First-principles data

At the r²SCAN ΔSCF on r²SCAN+rVV10 geometries level, a surface Hf atom (bonded to 6 O, and to C of the adsorbate; 1.6 Å below the adsorbate-free surface's top heavy atom) beside the adsorbed product of the step O-H* + AlMe3 → O-AlMe2* + CH4 on hydroxylated monoclinic HfO2 (-111) facet with 2.3 terminal OH and 2.3 μ-OH groups per nm² (adsorbed at an areal density of 0.76/nm²) (remark: its lab check passed, but had no case like this; the product may have lower forms; less sure for a transition metal in a compound) shows a core-level Hf 4f7/2 binding-energy shift (relative to the substrate's own line) of 0.23 eV, an initial-state part of the Hf 4f7/2 shift (relative to the substrate's own line) of 0.18 eV and a final-state (screening) part of the Hf 4f7/2 shift (relative to the substrate's own line) of 0.05 eV.